First-principles data

formula & space group & method & result \\
\hline
monoclinic Ca2PbPtO6 & P21/c & DFT-r2SCAN & energy above hull 33 meV/atom; cohesive energy 4.82 eV/atom; density 7.60 g/cm³; formation energy with spin-orbit coupling -1.833 eV/atom \\
Ir$_{3}$PtB$_{3}$ & R$\bar{3}$ & DFT-r2SCAN & mean Bader charge (Ir) -0.34 e; mean Bader charge (Pt) -0.18 e; mean Bader charge (B) 0.40 e \\
CsDyZnS3 & Cmcm & r2SCAN+rVV10 & nearest neighbours (Zn–S) 2.30 Å; nearest neighbours (Dy–S) 2.74 Å; nearest neighbours (Cs–S) 3.50 Å \\
NiPu$_{2}$O$_{8}$ & C2/m & r2SCAN+U & nearest neighbours (Pu–O) 1.84 Å; nearest neighbours (Ni–O) 1.97 Å \\
MgPdSi$_{2}$ & P2$_{1}$/m & DFT-r2SCAN & mean Bader charge (Mg) 1.63 e; mean Bader charge (Pd) -1.38 e; mean Bader charge (Si) -0.12 e \\
Sc3Ir2Si4 & C2/m & DFT-r2SCAN & formation energy -0.98 eV/atom \\
Na$_{6}$HF$_{5}$ & C2/m & DFT-r2SCAN & mean Bader basin volume (Na) 8.1 Å³; mean Bader basin volume (H) 15.7 Å³; mean Bader basin volume (F) 16.8 Å³ \\
Zn$_{2}$MnPuO$_{6}$ & C2/c & r2SCAN+U & sizes of spin moments (with spin-orbit coupling, Mn) 3.34 μB; sizes of spin moments (with spin-orbit coupling, Pu) 2.67 μB \\
CaNi$_{3}$PtB & P6/mmm & DFT-r2SCAN & quadrupole coupling size (B) 0.477 MHz; highest NQR line (B) 0.238 MHz \\
C$_{2}$H$_{5}$Cd$_{2}$N$_{5}$O$_{8}$S$_{2}$ & P$\bar{1}$ & r2SCAN+rVV10 & formation energy -0.89 eV/atom \\
NaC$_{2}$O$_{3}$N$_{2}$H$_{3}$ & P2$_{1}$/m & DFT-r2SCAN & electron density of states mass 7.3 m_e; effective density of conduction states at 300 K 5e+20 per cm³; distance to the next conduction band 0.00 eV; hole mass 2.1 m_e; hole density of states mass 2.2 m_e; effective density of valence states at 300 K 8.2e+19 per cm³ \\
Ni$_{2}$IrGa & P4/mmm & DFT-r2SCAN & field gradient Vzz (Ni) 2.43 ×10²¹ V/m²; field gradient's asymmetry (Ni) 0.29; quadrupole coupling size (Ni) 9.53 MHz; highest NQR line (Ni) 4.83 MHz; field gradient Vzz (Ga) 4.39 ×10²¹ V/m²; field gradient's asymmetry (Ga) 0.00 \\